Calculated properties

| Compound | Symmetry | Case | Method | Result |
|---|---|---|---|---|
| tetragonal CoPtSi4 | P4/mmm, No. 123 | Co-site Fe, 1 in 4 | PBEsol | DOS within ~0.4 eV of EF 0.259 states/eV per atom |
| triclinic AuCu2Sn3 | P-1, No. 2 | neutral Cu monovacancy (site 1 of 3), 24-atom cell | PBEsol | DOS within ~0.4 eV of EF 0.361 states/eV per atom |
| monoclinic ordered Hf0.5Ti0.5SSe | Pm, No. 6 | Se-site As (next to 1 Hf and 2 Ti), 1 in 8 | PBE+D3(BJ) | DOS within ~0.4 eV of EF 0.233 states/eV per atom |
| Co2CuAg | P-6m2 | Au substituting for Co (next to 6 Co and 6 Cu), 6.25% Au | AM05 | DOS within ~0.4 eV of EF 1.099 states/eV per atom; spin polarization ratio near the Fermi energy -69.52 %; cell spin magnetic moment 24.05 μB; highest spin moment of any atom 1.686 μB |